Within DFT (r2SCAN), Ta₃MnMg₃N₈ [R-3m, rhombohedral] is found to have a ΔHf of -1.13 eV atom⁻¹.
RhScO₃ [Cmcm, orthorhombic] was studied in DFT (r2SCAN), where its calculated electronic band gap equals 1.67 eV.